Simulation summary

PET-OMat-S (machine-learned potential) gives Y₂Sc₂GaN₅ (space group R3m, #160) an elastic modulus C44 of 72.06 GPa. HSE06@PBE predicts that a sheet of GaOCl has a calculated direct band gap of 2.771 eV. DFT (PBE) predicts that SrCa₂Ni₃O₆ (space group Cmmm, #65) has a net magnetization of 0.1 Bohr magnetons per atom. PET-MAD-S 1.6 (machine-learned potential) gives Ga6PAs2Sb3 (space group Pm) a volume per atom of 25 Å³/atom. DFT (PBE) predicts that IrAg (space group P-6m2) (on the lattice of CoAg) has an average nearest-neighbor distance of 2.716 Å and an Ir-site bond length averaged over the 12 nearest neighbours of 2.749 Å. DFT (PBE) predicts that CuZr (space group Cm) has a density of electronic states g(E) within roughly 0.2 eV on either side of the Fermi level of 1.001 states/eV per atom. LAK gives La2ScAlO6 (space group P4/mbm) a calculated electronic band gap of 4.1 eV. PET-OMAD-S (machine-learned potential) predicts that Ag₂CuPb (space group Pmn2₁, #31) has a VRH shear modulus G of 22.45 GPa, a Hill-averaged Young's modulus of 61.23 GPa, a Poisson's ratio ν_H in the Hill approximation of 0.364, a longitudinal wave speed c_L in a polycrystal of 3.072 km s⁻¹, a transverse elastic wave velocity in the polycrystal of 1.421 km s⁻¹ and a Debye temperature (elastic) of 181.3 K. DFT (r2SCAN) gives YTaAg2Cu8 (space group R3m) (-1% biaxial strain in the (0001) plane) a perpendicular strain ε_⊥ along the (0001) normal of 0.832 %. DFT (PBE) gives tetragonal perovskite barium titanate ([001] axis strained uniaxially by -0.8%) a strain energy per atom of 0.205 meV per atom and a σ (uniaxial, tension positive) of -0.443 GPa. PBEsol0 gives α-GeTe (space group R3m) (at 3 GPa) a calculated direct band gap of 1.101 eV. PET-OMat-S (machine-learned potential) predicts that MnFeNi2 (space group I-4m2) (-0.75% uniaxial strain along [100]) (remark: not the ground state) has a volume per atom of 11 Å³/atom. DFT (PBE) gives Sn2Si3Ge5 (space group Cm) (+1.2% biaxial strain in the (100) plane) (remark: doubtful: the gap is so narrow that the bands may be crossed or inverted) a calculated direct band gap of 0.287 eV. DFT (PBE) gives Ho2MnGe3 (space group P6/mmm) an enthalpy of formation of -0.5 eV atom⁻¹. DFT (r2SCAN) gives LaFeGe (space group P-62m, #189) a volume per atom of 22 Å³/atom. DFT (PBE) gives silicon (Si) (space group C2/m, #12) ([100] axis strained uniaxially by +2.4%) (remark: doubtful) an effective mass of electrons of 0.31 m0. In the lab, unstrained Si (phase not stated) shows an electron mass of 0.19 m_e (lowest value of the anisotropic mass). DFT (PBEsol) gives InGa₃Al₂N₆ (space group Pm, #6) (+2% strain along [010], no Poisson relaxation) an effective mass of electrons of 0.17 m0. DFT (PBEsol) gives an atomically thin sheet of SnZnTe₂ (in-plane strain: -1.5%, biaxial) a calculated electronic band gap of 0.8 eV. HSE06@PBE gives an atomically thin sheet of ordered Sn₀.₅Ge₀.₅S₀.₅Se₀.₅ (-1% uniaxial strain along the shortest lattice vector) a calculated electronic band gap of 1.2 eV. DFT (PBE) predicts that Fe3Rh2Ge (space group Fd-3m) has a maximum local spin moment of 3.060 μB. DFT (r2SCAN) predicts that an atomically thin sheet of gallium telluride (GaTe) (uniaxially strained in-plane by +6%, normal to a shortest lattice vector, remaining dimensions unchanged) (remark: doubtful) has an effective mass of electrons of 0.28 m0. DFT (PBEsol) gives ordered GaP₀.₂₅As₀.₂₅Sb₀.₅ (space group P3m1, #156) (remark: without LO-TO splitting) a top zone-centre optical mode of 346 cm⁻¹. DFT (PBE) predicts that ErMn4C4 (space group P42/nmc) has a unit cell dimension a of 4.871 Å and a length of lattice vector c of 6.986 Å. SevenNet-l3i5 (machine-learned potential) gives Ti₃Co₂NiSi₃ (space group Amm2, #38) (+2.25% (001) biaxial strain) a strain energy per atom of 10.30 meV per atom and a mean in-plane stress (negative in compression) of 5.509 GPa.